Calculated properties

compound	symmetry	system	theory	remark	ionization energy [eV]
CoCl3	-	neutral missing Cl atom in a sheet, 32-atom simulation cell	DFT (PBEsol)	doubtful	6.05
AgCuF6(11-20) surface	No. 148	7.9 Å thin film	r2SCAN meta-GGA	-	8.99
HfTiS4	C2/m	sheet, 2 layers	SCAN+rVV10	-	6.38
beta-InSe	No. 194	ultrathin sheet, 2 monolayers	rev-vdW-DF2	-	5.86
ZnTiO3(110) surface	No. 36	11.8 Å thin film	r2SCAN meta-GGA	-	7.33
CdGeN2(110) surface	No. 122	8.6 Å thin film	r2SCAN+D3(BJ)	-	5.71
Rb2GeClBr3(100) surface	No. 71	7.8 Å thin film	r2SCAN meta-GGA	-	4.85
CsAgS3(100) surface	No. 15	11.2 Å thin film	SCAN+rVV10	-	5.03